First-principles data

Q: What does r2SCAN+rVV10 give for Ca2BiCrO6 in Cmc21 (remark: the magnetic order is undecided)?
A: The net magnetization is 0.10 μ_B/atom.

Task: estimate the r2SCAN meta-GGA result for a (0001)-oriented surface of rhombohedral ScIn₃Se₆ in R3.
Answer: surface energy per unit area 0.15 J m-2

Task: estimate the r2SCAN+rVV10 result for tetragonal CuIn₂AsTe₂ in I4̄m2.
Answer: electron DOS mass 0.03 m_e, hole DOS mass 1.07 m_e, minimum interband spacing to the next-higher band over near-edge electron states 1.35 eV, smallest principal value of the conduction-band effective mass tensor 0.03 m_e, m*_e along the heaviest axis 0.04 m_e and energy of the lowest opposite-spin conduction state above the conduction band minimum 0.00 eV

Task: estimate the r2SCAN meta-GGA result for orthorhombic Ba₄BiFeO₈ in Cmmm.
Answer: density 6.81 g/cm3, energy relative to the most stable decomposition products -5 meV atom⁻¹ and crystal binding energy relative to isolated atoms 5.04 eV/atom

Q: What does r2SCAN+rVV10 give for orthorhombic MgGa₂GeN₄ in Pmn2₁?
A: The bulk elastic modulus is 183 GPa.

Task: estimate the r2SCAN meta-GGA result for a (101̄2)-oriented surface of hexagonal Rh₃BSb in P6₃/m.
Answer: workfunction 4.61 eV

Q: What does r2SCAN+rVV10 give for Rb2As3 in Fmmm?
A: The volume per atom is 34.5 Å³/atom.

Task: estimate the r2SCAN meta-GGA result for the (20-21) surface of Mn3Ir in P63/mmc.
Answer: workfunction 4.27 eV

Task: estimate the r2SCAN meta-GGA result for tetragonal GaIrO₄ in I4₁md.
Answer: density 8.75 g/cm3, energy relative to the most stable decomposition products -6 meV atom⁻¹, crystal binding energy relative to isolated atoms 4.91 eV/atom and density of states at the Fermi energy 0.13 per eV per atom

Task: estimate the r2SCAN meta-GGA result for C in an interstitial position in tetragonal Cu₃Ag in P4/nmm (remark: for that concentration alone).
Answer: E_b of one added C atom -2.45 eV

Q: What does r2SCAN meta-GGA give for tetragonal ScTiSn in I4/mmm?
A: The density is 5.38 g/cm3, the energy relative to the most stable decomposition products is 17 meV atom⁻¹, the crystal binding energy relative to isolated atoms is 4.56 eV/atom and the density of states at the Fermi energy is 0.60 per eV per atom.

Q: What does r2SCAN meta-GGA give for orthorhombic ZrFe₆Ga₆ in Immm?
A: The maximum on-site magnetic moment is 2.56 μB, the saturation magnetization is 0.90 T, the absolute DOS spin polarization at E_F is 42 % and the energy gain of the FM state over the most stable alternative spin configuration is 25 meV per magnetic atom.

Q: What does r2SCAN+rVV10 give for Gd4Sb3 in I-43d (species: H2)?
A: The negative of the reaction energy for H₂ uptake is 1.68 eV per molecule and the first-step gravimetric H₂ capacity is 0.20 %.

Task: estimate the r2SCAN+rVV10 result for a (0001)-oriented surface of trigonal Bi₄As₂Se₃ in P3̄m1.
Answer: surface energy per unit area 0.16 J m-2

Task: estimate the the study of a defect (r2SCAN, along one configuration coordinate) result for a N atom occupying an O lattice site in beta-gallium oxide.
Answer: full width at half height of the defect luminescence band at 300 K 0.63 eV and defect Huang-Rhys factor S 17.8

Q: What does r2SCAN meta-GGA give for UNi8 in I4/mmm?
A: The density is 11.21 g/cm3, the energy relative to the most stable decomposition products is 54 meV atom⁻¹, the crystal binding energy relative to isolated atoms is 4.83 eV/atom and the density of states at the Fermi energy is 0.59 per eV per atom.